According to DFT (PBEsol), Na₃InI₅Cl (space group P1) has a formation energy of -1.17 eV per atom.
According to PET-MAD-S 1.6 (machine-learned potential), gallium(III) nitride (+4.5% shear deformation between [11̄00] and [112̄0]) has an energy relative to the unstrained cell of 7.847 meV/atom and a shear stress of 4.962 GPa.
At the HSEsol level, Cu₂InBSe₄ (space group I4̄) shows a volume of 20.1 Å³ per atom.
At the DFT (r2SCAN) level, intermetallic TaAu₅ (space group C2/m) (-1.5% biaxial strain parallel to (001)) shows a longest distance from Ta to its first shell of neighbours of 3.175 Å and a strain normal to the (001) plane of 2.612 %.
At the hybrid DFT (HSE06) level, D022 VNi₃ (space group I4/mmm) ([001] axis strained uniaxially by +0.8%) shows a theoretical band gap of 0.00 eV.
At the r2SCAN+rVV10 level, BaPb₃O₄ (barium lead oxide) (space group I4mm) ([100] axis strained uniaxially by +1.5%) shows a volume of 19.8 Å³ per atom.
According to rVV10, Hg2Te2Se3S (space group Cm) has a theoretical band gap of 0.19 eV.
According to DFT (r2SCAN), ordered Ga₀.₅Al₀.₅N (space group Pmn2₁) (-3% biaxial strain parallel to (001)) has a longest distance from Ga to its first shell of neighbours of 1.937 Å and a strain normal to the (001) plane of 1.478 %.